First-principles data

| formula | system | method | remark | C_Q (e²qQ/h) of ¹⁷O [MHz] |
|---|---|---|---|---|
| a-InGaZnO4 model prepared by cooling at 270 K/ps | O atom (bonded to 2 In and 1 Ga; 3.45 Å from the defect) at interstitial H (charge +1; as a hydroxyl; nearest metals Zn at 2.6 Å, In at 2.6 Å, In at 2.7 Å, Ga at 3.4 Å and Ga at 3.4 Å) | HSE06 on r2SCAN geometries | such values missed their lab check; a learned potential made the glass | 6.47 |